Compound & Symmetry & Method & Result \\
\hline
NaCaAlF$_6$·H$_2$O & C2/c, no. 15 & r²SCAN shifted to the HSE06 gap & optical absorption edge at 1 μm⁻¹ (direct transitions only) 9.17 eV; calculated absorption threshold measured from the band-gap energy 0.09 eV; optical absorption edge at 10 μm⁻¹ (direct transitions only) 10.19 eV; direct optical absorption coefficient α at λ = 589 nm 0.00 per μm; theoretical maximum power conversion efficiency of a 0.5 μm thick solar cell from direct absorption 0.0 % \\
InFe$_3$Ge$_2$ & P6/mmm, no. 191 & DFT (r2SCAN) & mean imaginary dielectric constant ε₂ due to interband transitions at wavelengths of 800 to 2500 nm 33 \\
PbZr$_2$C & P6$_3$/mmc, no. 194 & DFT (r2SCAN) & ε$_1$ at 633 nm 5.3; ε″(633 nm) 17 \\
YAgPb & P-62m & DFT (r2SCAN) & lightness (L*) 77; CIE a* 1; b* -4; chroma C* 4 \\
Ca3La3Ni4 & Amm2 & DFT (r2SCAN) & average volume of calcium atoms by Bader partitioning 17.4 Å³; average volume of lanthanum atoms by Bader partitioning 27.3 Å³; average volume of nickel atoms by Bader partitioning 27.4 Å³ \\
MgGd$_6$Si$_2$S$_{14}$ & P3, no. 143 & hybrid DFT (HSE06) & calculated smallest direct band-gap energy E$_g$,dir 3.05 eV \\
cubic spinel In$_5$CuS$_8$ & - & r²SCAN shifted to the HSE06 gap & static refractive index n(0) 2.62; electronic dielectric constant 6.86; optical constant n at 589 nm 2.88; optical absorption edge at 1 μm⁻¹ (direct transitions only) 2.07 eV; calculated absorption threshold measured from the band-gap energy 0.99 eV; optical absorption edge at 10 μm⁻¹ (direct transitions only) 2.93 eV \\
Sr$_{10}$Ge$_6$F & I$\bar{4}$2m, no. 121 & DFT (r2SCAN) & orbital-resolved DOS at E$_F$ for Sr 4d (eV⁻¹ per Sr atom) 0.32; orbital-resolved DOS at E$_F$ for Ge 4s (eV⁻¹ per Ge atom) 0.004; orbital-resolved DOS at E$_F$ for Ge 4p (eV⁻¹ per Ge atom) 0.78; orbital-resolved DOS at E$_F$ for F 2p (eV⁻¹ per F atom) 0.008 \\
VAgF$_6$ & R$\bar{3}$, no. 148 & DFT (r2SCAN) & splitting of the top two valence bands 0.00 eV \\
Ca3Si3O8(OH)2 & P-1 & DFT (r2SCAN) & elastic modulus c$_{45}$ 0.6 GPa; elastic modulus c$_{46}$ 7.1 GPa; elastic modulus c$_{56}$ -1.6 GPa \\
Ge$_2$WF$_8$ & P$\bar{1}$, no. 2 & r²SCAN+U+rVV10 & number of electrons in occupied 4s states per Ge atom 1.7; occupied Ge 4s band center relative to the valence band maximum -5.05 eV; number of electrons in occupied 4p states per Ge atom 0.9; occupied Ge 4p band center relative to the valence band maximum -4.85 eV; number of electrons in occupied 5d states per W atom 3.3; occupied W 5d band center relative to the valence band maximum -3.99 eV \\
CuPtPdNi & I$\bar{4}$m2, no. 119 & DFT (r2SCAN) & orbital-resolved DOS at E$_F$ for Ni 3d (eV⁻¹ per Ni atom) 1.00; orbital-resolved DOS at E$_F$ for Pd 4d (eV⁻¹ per Pd atom) 0.48; orbital-resolved DOS at E$_F$ for Pt 5d (eV⁻¹ per Pt atom) 0.60; orbital-resolved DOS at E$_F$ for Cu 3d (eV⁻¹ per Cu atom) 0.24 \\
PaCr$_2$Tl$_3$Se$_6$ & C2/m, no. 12 & r²SCAN+rVV10 & absolute value of the spin moment μ$_S$ at the Cr site (SOC included) 3.38 μB; absolute value of the spin moment μ$_S$ at the Pa site (SOC included) 0.41 μB; total spin magnetization with SOC 7.87 μB per formula unit \\
PdZnF$_5$ & C2/c, no. 15 & DFT (r2SCAN) & average volume of zinc atoms by Bader partitioning 9.9 Å³; average volume of palladium atoms by Bader partitioning 12.8 Å³; average volume of fluorine atoms by Bader partitioning 14.6 Å³ \\
VZrAs & I4/mmm, no. 139 & DFT (r2SCAN) & number of electrons in occupied 4d states per Zr atom 3.3; barycentre of the filled part of the Zr 4d band referenced to the Fermi energy -2.65 eV; number of electrons in occupied 3d states per V atom 4.0; barycentre of the filled part of the V 3d band referenced to the Fermi energy -1.93 eV; number of electrons in occupied 4s states per As atom 1.5; barycentre of the filled part of the As 4s band referenced to the Fermi energy -12.45 eV \\
Bi$_3$Sb$_2$ & Cm, no. 8 & r²SCAN+rVV10 & atomic volume 33.7 Å3/atom \\
C$_{16}$H$_{17}$N$_3$O$_2$ & P$\bar{1}$, no. 2 & r²SCAN+rVV10 & number of electrons in occupied 2p states per N atom 4.0; occupied N 2p band center relative to the valence band maximum -5.29 eV \\
Fr2RbZrOF5 & I4mm & r²SCAN shifted to the HSE06 gap & optical absorption edge at 1 μm⁻¹ (direct transitions only) 6.30 eV; calculated absorption threshold measured from the band-gap energy 0.32 eV; optical absorption edge at 10 μm⁻¹ (direct transitions only) 7.37 eV; direct optical absorption coefficient α at λ = 589 nm 0.00 per μm; theoretical maximum power conversion efficiency of a 0.5 μm thick solar cell from direct absorption 0.0 % \\
Mg$_3$Rb$_2$Br$_8$ & C2/m, no. 12 & r²SCAN+rVV10 & E$_{hull}$ 37 meV atom⁻¹; E$_{coh}$ per atom 3.24 eV per atom; density 3.47 g/cc \\
In$_3$Zn$_3$Hf$_2$ & Pmmm, no. 47 & DFT (r2SCAN) & atomic volume 18.7 Å3/atom \\
ZnInGa & C2/m & DFT (r2SCAN) & average volume of zinc atoms by Bader partitioning 16.8 Å³; average volume of indium atoms by Bader partitioning 22.9 Å³; average volume of gallium atoms by Bader partitioning 19.9 Å³ \\
ZnHo$_2$S$_4$ & Pnma, no. 62 & DFT (r2SCAN) & B/G 2.34; longitudinal elastic wave velocity (v$_l$) 4.67 km/s; transverse speed of sound 2.43 km/s; v$_m$ 2.72 km/s; Θ$_D$ 283 K; minimum lattice contribution to the thermal conductivity 0.64 W/m-K \\
NaSrSmCl6 & P-31c & r²SCAN+rVV10 shifted to the HSE06 gap & real part of the refractive index at 589 nm with the electric field perpendicular to c 1.70; refractive index along the c axis at 589 nm 1.69 \\
SnCu & Pnma, no. 62 & DFT (r2SCAN) & DOS at the Fermi level 0.30 per eV per atom \\